Simulation summary

When TiMoGe [Pnma, #62] is calculated with r²SCAN, the density is 7.579 g/cm3, the mean distance to the closest neighbouring atom is 2.568 Å, the a-axis length is 6.792 Å, the unit-cell parameter b is 3.397 Å, the lattice constant c is 8.222 Å and the average distance d_avg from Ti to the 15 nearest atoms is 3.036 Å. We ran HSE on Y replacing Cd (YCd) in NaCl-type CdSe (1 in 16) and found that its average DOS within approximately ±0.4 eV of the Fermi level is 0.059 states/eV per atom. We ran LDA on a neutral Ga interstitial (Ga_i) in Ga2Sn2Bi [I4/mmm, #139] (25-atom cell, from the pure elements) (remark: doubtful: it includes the strain energy of another functional's geometry) and found that its formation enthalpy is -0.21 eV. When ZrVAg [P4/nmm, #129] is calculated with GGA-PBEsol, the formation energy is -0.02 eV/atom. We ran GGA-PBEsol on the (11-20) surface of Ca2Cu2AsSb [P-6m2] (6.4 Å film) and found that its surface formation energy is 1.06 J m⁻². We ran HSE on La6SnGe [P4/mmm] and found that its average DOS within approximately ±0.4 eV of the Fermi level is 0.990 states/eV per atom. We ran r²SCAN on As replacing S (AsS) in CsYbS2 [P63/mmc, #194] (1 in 16) (remark: doubtful) and found that its average DOS within approximately ±0.4 eV of the Fermi level is 2.600 states/eV per atom. When Si replacing Ge (SiGe) in Sc4Ge3 [I-43d, #220] (1 in 12) is calculated with GGA-PBEsol, the substitutional energy is 0.29 eV.